crystal  space group  system  method  remark  result  measured
orthorhombic Zr2VRu3Si3  Amm2  -  GGA-PBEsol  doubtful: it includes the strain energy of another functional's geometry  heat of formation -0.80 eV per atom  -
rhombohedral PbAl2ZrO6  R32  in the BaAl2ZrO6 lattice  rSCAN  -  calculated min. direct gap 3.252 eV  -
monoclinic niobium dioxide  C2/m  biaxial ε∥ = +1.2%, (100) plane  r²SCAN  -  lattice constant a 13.10 angstrom; lattice parameter b 3.913 angstrom; unit-cell edge length c 6.920 angstrom; density ρ 5.053 g/cm³; mean nearest-neighbour distance 1.936 angstrom; smallest first-neighbour distance of niobium 1.778 angstrom  unstrained NbO2 (I41/a): density = 5.9 g/cm³ (single crystal, 293 K)
orthorhombic scandium tantalate  Cmmm  -  MACE-MPA-0 (machine-learned potential)  -  VRH shear modulus G 89.82 GPa; E_VRH 232.3 GPa  -
monoclinic lead selenite  P21/m  [100] axis strained uniaxially by +1%  rev-vdW-DF2  -  hole effective mass (harmonic mean over directions) 2.101 mₑ; E_strained − E_unstrained 0.249 meV per atom; uniaxial stress (+ tensile, − compressive) 0.615 GPa  -
hexagonal lithium iodide  -  -  r²SCAN+D3(BJ)  -  VRH shear modulus G 5.52 GPa; E_VRH 14.96 GPa; elastic tensor component C11 24.84 GPa; elastic tensor component C12 14.28 GPa; elastic tensor component C13 12.40 GPa  LiI (NaCl structure, Fm-3m): Young's modulus = 27.45 GPa (polycrystal, 298 K, Voigt-Reuss-Hill average of single-crystal constants, from single-crystal elastic constants); LiI (rock salt, Fm-3m): shear modulus = 10.89 GPa (single crystal, 295 K, Hill average of single-crystal constants, ultrasonic pulse)
tetragonal Fe5Co2PdNi2  P4/mmm  P = 6 GPa  GGA-PBE  -  average volume per atom 11.6 Å³/atom  -
Sn3N4  P31c  -  HSE06@PBE  -  calculated min. direct gap 1.432 eV  Sn3N4 (γ, spinel, Fd-3m): band gap = 1.55 eV
cubic sodium tantalate  Pm-3m  [001] axis strained uniaxially by -1.5%  HSE  -  calculated min. direct gap 4.415 eV  unstrained NaTaO3 (perovskite, Pnma): band gap = 4.0 eV (powder, solid-state synthesis at 850 °C)
TiSiO4  Cmmm  +2% uniaxial strain along [001]  MACE-MPA-0 (machine-learned potential)  -  average volume per atom 9.3 Å³/atom  -
cubic germanium telluride  F-43m  -  LDA  -  energy relative to the rock-salt phase 366.8 meV per atom  -
orthorhombic K4ZnP2  C2221  +4.5% (001) biaxial strain, out-of-plane dimension fixed  GGA-PBEsol  -  E_strained − E_unstrained 13.78 meV per atom; half-trace of the in-plane stress tensor (compression negative) 1.730 GPa  -
rhombohedral ordered AlAs0.125P0.375Sb0.5  R3m  [11-20] axis strained uniaxially by +3%  GGA-PBEsol  -  average volume per atom 25.3 Å³/atom  -
monoclinic Pt3Zn3Ge2  Pm  biaxial ε∥ = -1.6%, (001) plane  GGA-PBEsol  -  average volume per atom 15.5 Å³/atom  -
trigonal In3P2As  P3m1  biaxial ε∥ = -1%, (0001) plane  PBE0  -  calculated E_gap 1.83 eV  -
orthorhombic copper antimony diselenide  Immm  -  PBE+D3(BJ)  -  density ρ 5.316 g/cm³; mean nearest-neighbour distance 2.398 angstrom; lattice constant a 3.748 angstrom; lattice parameter b 7.369 angstrom; unit-cell edge length c 15.53 angstrom; shortest distance between copper and a neighbouring atom 2.258 angstrom  -